Crystal; Space group; Case; Theory; Remark; Net spin on the atom (in its Voronoi cell) [electrons]
4H-SiC; -; Mg(Si)–Si(C) pair, 4H polytype, charge +1, spin 1/2, on the hexagonal site of Si and the quasi-cubic site of C, about Cs symmetry, nucleus: Si with 4 C at 1.88 to 1.89 Å, 5.0 Å from the atom with the most spin, mean of 2 alike; PBEsol on HSE06 geometries; this charge is never the stable one; 0.014
monoclinic HfO2; P21/c; Ca on Hf's site next to N on O's site, charge 0, spin 1/2, on the O site with 3 Hf at a mean 2.08 Å, about C1 symmetry, nucleus: Hf with 6 O at 2.05 to 2.25 Å and 1 N at 2.40 Å, 2.4 Å from the atom with the most spin; DD-PBE0 on HSE06 geometries; -; 0.005
diamond cubic Si; Fd-3m; S(Si)–Ni(i) pair, charge +1, spin 1/2, about C1 symmetry, nucleus: Ni with 1 S at 2.22 Å and 5 Si at 2.28 to 2.57 Å, part of the defect and with the most spin; PBEsol on HSE06 geometries; -; 0.156